Computed values

- atomic Si on the stepped Ir(211) surface, 1.4 silicon atoms per square nanometre, energetically most favourable site: RPBE on rescaled rev-vdW-DF2 geometries (remark: the same calculation in rev-vdW-DF2 missed its lab check on pure metals) adsorption energy (Si taken from solid Si, negative if exothermic) -2.05 eV
- AlMe2Cl adsorbed on β-Si3N4(0001) with 6.0 Si-H and 6.0 NH per nm², undissociated, 0.67 molecules/nm²: RPBE-D3//r²SCAN+rVV10 (remark: not checked against measurements) adsorption energy (against half a free [AlMe2Cl]2 molecule) -0.48 eV
- one H2O molecule on free-standing graphene with a six-atom hole (one ring) whose 6 rim atoms are replaced by N: rev-vdW-DF2 on r²SCAN+rVV10 geometries (remark: r2SCAN+rVV10 missed its lab check on the few such cases measured) adsorption energy (in its physisorption well, negative if bound) -0.550 eV
- AlCl3 precursor or reactant on a dried a-SiO2 film surface with strained, exposed Si and 1.4 free OH/nm², undissociated, 0.69 molecules/nm²: RPBE-D3//r²SCAN+rVV10 (remark: the same calculation in r2SCAN+rVV10 missed its lab check; one small patch, and a learned potential made the glass; the surface is metastable, as it has a lower form; at best metastable, as a reacted form is lower in r2SCAN+rVV10) adsorption energy (against half a free Al2Cl6 molecule) -0.70 eV
- AlMe2Cl adsorbed on hydroxylated bixbyite Y2O3(111), with 3.1 bridging OH per nm², undissociated, 0.52 molecules/nm²: HSE06-D3//r²SCAN+rVV10 (remark: not checked against measurements) adsorption energy (against half a free [AlMe2Cl]2 molecule) -2.84 eV
- AlMe2Cl adsorbed on GaAs(110), with one OH on each top Ga and one H on each top As, undissociated, 0.74 molecules/nm²: rev-vdW-DF2//r²SCAN+rVV10 (remark: not checked against measurements; the surface is metastable, as it has a lower form; at best metastable, as a reacted form is lower in r2SCAN+rVV10) adsorption energy (against half a free [AlMe2Cl]2 molecule) -1.11 eV
- one H2O molecule on free-standing monolayer 1H-WSe2 with two Se vacancies, one in each face and as close as they can be: RPBE-D3(0) on r²SCAN+rVV10 geometries (remark: r2SCAN+rVV10 missed its lab check on the few such cases measured; the molecule can also react with the sheet) adsorption energy (in its physisorption well, negative if bound) -0.332 eV
- one NH3 molecule on free-standing monolayer h-BN with a triangular nine-atom hole (six B and three N) whose 9 rim atoms each carry one H: HSE06-D3(BJ) on r²SCAN+rVV10 geometries (remark: r2SCAN+rVV10 missed its lab check on the few such cases measured) adsorption energy (in its physisorption well, negative if bound) -0.440 eV
- AlMe3 adsorbed on Si0.5Ge0.5(100)-(2×1), with one H on each dimer atom, undissociated, 0.82 molecules/nm²: HSE06-D3//r²SCAN+rVV10 (remark: not checked against measurements; one random arrangement of the alloy; at best metastable, as a reacted form is lower in r2SCAN+rVV10) adsorption energy (against half a free Al2Me6 molecule) -0.16 eV
- hydrogen atom adsorbed on the Ni/Si termination of NiSi(111), axes b < a < c, 1.3 H atoms/nm², most stable site: RPBE on rescaled rev-vdW-DF2 geometries (remark: the same calculation in rev-vdW-DF2 missed its lab check on pure metals) adsorption energy (H taken from gaseous ½ H2, negative if exothermic) -0.54 eV
- AlMe3 adsorbed on Si(111) with one Cl on each top Si atom, undissociated, 0.87 molecules/nm²: RPBE-D3//r²SCAN+rVV10 (remark: not checked against measurements; at best metastable, as a reacted form is lower in r2SCAN+rVV10) adsorption energy (against half a free Al2Me6 molecule) 0.07 eV
- AlMe3 adsorbed on bare anatase TiO2(001), undissociated, 0.78 molecules/nm²: r²SCAN+rVV10 (remark: not checked against measurements; the real surface's reconstruction is left out; at best metastable, as a reacted form is lower in r2SCAN+rVV10; a bond of the surface opens) adsorption energy (against half a free Al2Me6 molecule) -1.92 eV